Q: What does r2SCAN+rVV10 give for neutral antisite Pd on the Se sublattice (Pd_Se) in orthorhombic PdSe2 (space group Pbca, no. 61) (24-atom cell)?
A: The density of states within about 0.4 eV of the Fermi level is 0.566 states/eV per atom.

Q: What does GGA-PBE give for Nb-site Zr (Zr_Nb) in orthorhombic Ta2NbSi6 (space group C222, no. 21) (1 in 4)?
A: The density of states within about 0.4 eV of the Fermi level is 0.306 states/eV per atom.

Task: estimate the GGA-PBE result for Zn-site Li (Li_Zn) in rhombohedral ZnSiPAs (space group R3m, no. 160) (1 in 7).
Answer: density of states within about 0.4 eV of the Fermi level 0.269 states/eV per atom

Task: estimate the optB88-vdW result for Sr-site Ca (Ca_Sr) in tetragonal SrAl4 (space group I4/mmm, no. 139) (1 in 5).
Answer: density of states within about 0.4 eV of the Fermi level 0.286 states/eV per atom

Q: What does GGA-PBE give for a neutral Mg vacancy (10-fold site) in Sr3Mg3N4 (space group P2/m) (30-atom cell) (remark: doubtful)?
A: The density of states within about 0.4 eV of the Fermi level is 0.343 states/eV per atom.

Q: What does r2SCAN+rVV10+SOC give for a neutral Hf vacancy in HfZrTi2N4 (space group Pmmm) (32-atom cell)?
A: The density of states within about 0.4 eV of the Fermi level is 0.383 states/eV per atom.

Q: What does GGA-PBEsol give for a neutral Hf vacancy (site 3 of 3) in HfTi (space group Cm) (36-atom cell) (remark: doubtful: the average over energy may be far from the value at the Fermi level itself, and can even change the other way)?
A: The density of states within about 0.4 eV of the Fermi level is 1.194 states/eV per atom.

Task: estimate the LDA result for Ge-site Al (Al_Ge) (site 2 of 3) in orthorhombic ordered WGe0.75Si1.25 (space group Amm2, no. 38) (1 in 6).
Answer: density of states within about 0.4 eV of the Fermi level 0.211 states/eV per atom

Task: estimate the AM05 result for N substituting for C in tetragonal LaC2 (space group I4/mmm) (1 in 16).
Answer: density of states within about 0.4 eV of the Fermi level 0.339 states/eV per atom

Task: estimate the GGA-PBE result for neutral antisite W on the Si sublattice (W_Si) (next to 4 Ge, 4 Mo, 1 Si and 1 W) in tetragonal WMoGeSi3 (space group P4mm, no. 99) (24-atom cell).
Answer: density of states within about 0.4 eV of the Fermi level 0.313 states/eV per atom

Task: estimate the GGA-PBEsol result for trigonal Li2AuP (space group P-3m1, no. 164) (under +1.2% of biaxial strain in the (0001) plane (on the ordered crystal's own axes)).
Answer: density of states within about 0.4 eV of the Fermi level 0.083 states/eV per atom

Q: What does LDA give for a neutral missing Ti atom (v_Ti) (site 1 of 2) in orthorhombic NbTi3O8 (space group Cmmm, no. 65) (24-atom cell)?
A: The density of states within about 0.4 eV of the Fermi level is 0.477 states/eV per atom.